Calculated properties

formula; system; theory; remark; result
aqueous conversion of [Sn(C6H6O7)(H2O)] (distorted seesaw, singlet, ligand bound by 1 alcohol OH and 2 carboxyl O, protonated at carboxyl O and coordinated alcohol O) to [Sn(C6H6O7)(H2O)] (seesaw, singlet, ligand bound by 1 alcohol O and 2 carboxyl O, protonated at carboxyl O ×2); ligand, in any protonation state: citrate; PBE0-D3(BJ)/SMD//B3LYP-D4 with no outer waters; not checked against measurements; standard Gibbs energy change at 25 °C -3.6 kJ mol⁻¹
zinc-blende Si0.5Ge0.5; Si-site Co, an ordered alloy, charge -2, spin 3/2, about Td symmetry, nucleus: Si with 4 Ge at 2.39 to 2.41 Å, 3.92 Å from the atom with the most spin, mean of 12 alike; DD-PBE0 on HSE06 geometries; -; atomic spin population (Voronoi partitioning) 0.023 electrons